{"formula": "monoclinic Gd₂GeO₅", "sg": "P2₁/c", "case": "temperature: 300 K", "xc": "r2SCAN", "size of cubic forces relative to harmonic forces in per cent for classical thermal motion": 15, "% of heat-carrying phonon scattering from 4ph processes": 10, "percentage contribution of tunneling to thermal conductivity": 22}
{"formula": "orthorhombic magnesium cadmium sulfide Mg₂CdS₃", "sg": "Fdd2", "xc": "r2SCAN", "rms vibrational amplitude of Mg in the a direction at 298 K [Å]": 0.117, "root-mean-square displacement of magnesium atoms along b at 298 K [Å]": 0.113, "u_rms,∥c(Mg, 298 K) [Å]": 0.114, "rms vibrational amplitude of Cd in the a direction at 298 K [Å]": 0.126, "root-mean-square displacement of cadmium atoms along b at 298 K [Å]": 0.123, "u_rms,∥c(Cd, 298 K) [Å]": 0.125}
{"formula": "L12 Fe3Ga", "sg": "Pm-3m", "xc": "PBEsol", "room-temperature resistivity [μΩ-cm]": 22.0}
{"formula": "α-Cr₂O₃", "case": "temperature: 600 K", "xc": "r²SCAN+U", "a-axis phonon thermal conductivity κph [W/(m·K)]": 21, "κL,b [W/(m·K)]": 21, "LTC along the c-axis [W/(m·K)]": 26}
{"formula": "tetragonal copper mercury oxide Cu₂HgO₄", "sg": "I4₁/a", "case": "temperature: 600 K", "xc": "r2SCAN", "a-axis phonon thermal conductivity κph [W/(m·K)]": 2.4, "κL,b [W/(m·K)]": 2.4, "LTC along the c-axis [W/(m·K)]": 3.6}
{"formula": "triclinic Co(CH₄N₂S)₂(SCN)₂", "sg": "P-1", "xc": "r²SCAN+rVV10", "vibrational free energy at 50 K [meV atom⁻¹]": 176, "vibrational free energy at 100 K [meV atom⁻¹]": 174, "vibrational free energy at 200 K [meV atom⁻¹]": 165, "vibrational free energy at 298 K [meV atom⁻¹]": 152, "vibrational free energy at 600 K [meV atom⁻¹]": 85, "vibrational free energy at 1000 K [meV atom⁻¹]": -47}
{"formula": "orthorhombic potassium silver vanadium sulfide K₂AgVS₄", "sg": "Fddd", "case": "mobile holes (h⁺)", "xc": "r²SCAN + spin-orbit coupling", "Seebeck coefficient α for a doping density of 1e+18/cm³ at 900 K [μV/K]": 748, "Seebeck coefficient α for a doping density of 1e+19/cm³ at 900 K [μV/K]": 551, "Seebeck coefficient α for a doping density of 1e+20/cm³ at 900 K [μV/K]": 355, "Seebeck coefficient α for a doping density of 1e+21/cm³ at 900 K [μV/K]": 172}
{"formula": "tetragonal zinc indium telluride ZnIn₂Te₄", "sg": "I-42m", "xc": "r2SCAN", "NLO coefficient d_powder [pm/V]": 82.9, "largest nonlinear optical coefficient d with fundamental and second harmonic polarised in the same direction [pm/V]": 113, "Miller δ [pm/V]": 0.177}
{"formula": "monoclinic ErP₂Se₆Tl", "sg": "P2₁", "case": "temperature: 300 K", "xc": "r²SCAN+rVV10", "lattice thermal conductivity (kL) [W/(m·K)]": 0.70, "lattice contribution to thermal conductivity in the isotopically pure limit [W/(m·K)]": 0.70, "lattice thermal conductivity of a polycrystal with 100 nm grains [W/(m·K)]": 0.51, "thermal diffusivity α (lattice only) [mm²/s]": 0.47, "volumetric heat capacity at constant volume [MJ/(m³ K)]": 1.49, "heat-capacity-weighted anharmonic linewidth-to-frequency ratio in percent": 2.3}
{"formula": "monoclinic O₃PdSe", "sg": "C2/m", "case": "electrons as charge carriers", "xc": "r²SCAN + spin-orbit coupling", "remark": "The undoped crystal's own electrons and holes change the coefficient by 10 μV/K or more up to 10¹⁸ per cm³ at 600 K and up to 10¹⁹ at 900 K, and the second set's often at heavier doping and lower temperature too. Those values hang on the gap, and on giving electrons and holes the same relaxation time. r2SCAN usually makes a gap too narrow. HSE06 gives these bands a gap of 2.18 eV", "(PF/τ)_max (300 K) [×10¹⁰ W/(m K² s)]": 7.9, "(PF/τ)_max (600 K) [×10¹⁰ W/(m K² s)]": 17, "(PF/τ)_max (900 K) [×10¹⁰ W/(m K² s)]": 24}
{"formula": "hexagonal YMgAl intermetallic", "sg": "P-62m", "xc": "r2SCAN", "pressure coefficient dω/dp of the highest optical phonon [cm-1/GPa]": 8.0, "mode gamma of the highest-energy phonon": 1.56, "minimum mode Grüneisen parameter γ_min (ω ≥ 50 cm-1)": 1.0, "K0 [GPa]": 60}
{"formula": "tetragonal ClOY", "case": "temperature: 600 K", "xc": "r2SCAN", "size of cubic forces relative to harmonic forces in per cent for classical thermal motion": 18, "% of heat-carrying phonon scattering from 4ph processes": 19, "percentage contribution of tunneling to thermal conductivity": 10}
{"formula": "monoclinic CaP₂S₆", "sg": "C2/c", "case": "temperature: 300 K", "xc": "r2SCAN", "phonon frequency below which 50% of the heat is carried [cm⁻¹]": 46, "phonon frequency below which 90% of the heat is carried [cm⁻¹]": 427}
{"formula": "La3AgO6", "sg": "P2/m", "xc": "r2SCAN", "volume [Å³ per atom]": 15.5}
{"formula": "β-GaS", "case": "electrons as charge carriers", "xc": "r²SCAN + spin-orbit coupling", "(PF/τ)_max (300 K) [×10¹⁰ W/(m K² s)]": 28, "(PF/τ)_max (600 K) [×10¹⁰ W/(m K² s)]": 55, "(PF/τ)_max (900 K) [×10¹⁰ W/(m K² s)]": 81}
{"formula": "monoclinic barium gold selenide BaAuSe₃", "sg": "P2₁/m", "xc": "HSE06 + spin-orbit coupling", "lowest principal conductivity over scattering time at 300 K without doping [×10¹⁸ per Ω m s]": 0.92, "lowest principal conductivity over scattering time at 600 K without doping [×10¹⁸ per Ω m s]": 0.94, "lowest principal conductivity over scattering time at 900 K without doping [×10¹⁸ per Ω m s]": 1.0}